First-principles data

Task: estimate the r2SCAN result for a Si dangling bond (backed by two Si and one Ge) with added H near the interface of nitrided SiO2 on Si0.75Ge0.25(110) strained to Si (located in Si0.75Ge0.25, interface 2 at a distance of 1.0 Å) (remark: one site in one model; this method missed its lab check).
Answer: Si-H bond length (charge state 0) 1.491 Å, harmonic Si-H stretch wavenumber (charge state 0) 2171 cm-1, anharmonic Si-H stretch wavenumber (charge state 0) 2102 cm-1, harmonic Si-D stretch wavenumber (charge state 0) 1562 cm-1 and anharmonic Si-D stretch wavenumber (charge state 0) 1526 cm-1